r²SCAN+rVV10 gives Rb3Mg2SnBr9 (rubidium magnesium tin bromide) in P-3m1 an energy offset between the first and second valence bands of 0.95 eV.

DFT (r2SCAN) predicts that Cu2ZnSnS4 in I-42m has an EFG tensor eigenvalue Vzz for Cu of -1.18 ×10²¹ V/m², a Cu quadrupolar asymmetry parameter ηQ of 0.00, an absolute value of eQV_zz/h at the copper nucleus of 6.25 MHz, a highest Cu NQR frequency of 3.13 MHz, an EFG tensor eigenvalue Vzz for Zn of 0.33 ×10²¹ V/m² and a Zn quadrupolar asymmetry parameter ηQ of 0.00.

DFT (r2SCAN) predicts that CaGd2O4 in Pnma has a shear modulus μ of 56.0 GPa, a Young's modulus of 141 GPa, a Poisson ratio (ν) of 0.26, a crystal density of 7.02 g cm⁻³, a bulk modulus (K) of 86.6 GPa and a universal anisotropy index A^U of 0.67.

DFT (r2SCAN) predicts that Mg4TaNb3N8 (magnesium tantalum niobium nitride) in R-3m has a mean atoms-in-molecules (AIM) basin volume for Mg of 4.6 Å³, a mean atoms-in-molecules (AIM) basin volume for Ta of 10.2 Å³, a mean atoms-in-molecules (AIM) basin volume for Nb of 10.4 Å³ and a mean atoms-in-molecules (AIM) basin volume for N of 13.4 Å³.

r²SCAN+U predicts that Ac2MgMnO6 (actinium magnesium manganese oxide) in Fm-3m has a VB1–VB2 splitting in the spin channel of the VBM of 0.00 eV.

r²SCAN+U shifted to the HSE06 gap gives Bi2NiInO6 in Pc a n(589 nm) nearly ⊥ bc of 2.16, a n (λ = 589 nm, E at 5° to c) of 2.22 and a n (E ∥ b, λ = 589 nm) of 2.29.

DFT (r2SCAN) predicts that Pd2Cu2Au in C2/m has a volume of 14.2 Å3/atom.

r²SCAN+rVV10 predicts that TlCuTe (thallium copper telluride) in P-6m2 has a Tl 6s partial density of states at the Fermi level per eV per Tl atom of 0.015, a Tl 6p partial density of states at the Fermi level per eV per Tl atom of 0.090, a Cu 3d partial density of states at the Fermi level per eV per Cu atom of 0.12, a Te 5s partial density of states at the Fermi level per eV per Te atom of 0.00 and a Te 5p partial density of states at the Fermi level per eV per Te atom of 0.24.

DFT (r2SCAN) predicts that LaScIrO6 in P-31c has an absolute value of eQV_zz/h at the scandium nucleus of 8.75 MHz, a highest Sc NQR frequency of 1.87 MHz, an EFG tensor eigenvalue Vzz for O of 7.54 ×10²¹ V/m², an O quadrupolar asymmetry parameter ηQ of 0.12, an absolute value of eQV_zz/h at the oxygen nucleus of 4.67 MHz and a highest O NQR frequency of 1.40 MHz.

hybrid DFT (HSE06) predicts that NaLiTl2Cl8 (sodium lithium thallium chloride) in I-4 has a calculated minimum direct energy gap of 3.28 eV, a calculated Eg (with SOC) of 3.27 eV and a calculated smallest direct gap including spin–orbit coupling (SOC) of 3.27 eV.

DFT (r2SCAN) gives Rh3PdIn4 intermetallic in R-3m a number of electrons in occupied 5p states per In atom of 2.0 and an occupied In 5p band centre relative to EF of -4.14 eV.

DFT (r2SCAN) gives La5Ni2Sn intermetallic in I4/mcm a volume of 28.4 Å3/atom.